We ran HSE on In2Al3As4Bi (R3m) (remark: doubtful: it includes the strain energy of another functional's geometry) and found that its energy of formation is -0.38 eV/atom.
When Sc4Pt3 (R-3m) is calculated with r²SCAN, the energy of formation is -1.22 eV/atom.
We ran r²SCAN on Zr2TaRu6Zn3 (Cmmm) and found that its energy of formation is -0.36 eV/atom.
We ran optB88-vdW on CsLi2SbBr6 (R-3) and found that its energy of formation is -1.70 eV/atom.
When Pb2AlTaO6 (Pmm2) is calculated with DFT-LDA (remark: doubtful: it includes the strain energy of another functional's geometry), the energy of formation is -2.52 eV/atom.
When Mg3CdO4 (P4/mmm) is calculated with rMS-RPBEl, the energy of formation is -2.07 eV/atom.
When Al5N2P3 (Imm2) is calculated with DFT-LDA (remark: doubtful: it includes the strain energy of another functional's geometry), the energy of formation is -0.86 eV/atom.
When AgAlSe2 (P42/m) is calculated with r²SCAN, the energy of formation is -0.67 eV/atom.
When Cu3Au-type Pt3Cd is calculated with RPA@r²SCAN, the energy of formation is -0.24 eV/atom.
We ran HSE on RbLiO6 (C2/m) and found that its energy of formation is -0.22 eV/atom.
When CsBrF2 (Pnnm) is calculated with r²SCAN+D3(BJ)-ATM, the energy of formation is -1.98 eV/atom.
We ran r²SCAN on ScSbSe (I4/mmm) and found that its energy of formation is -1.17 eV/atom.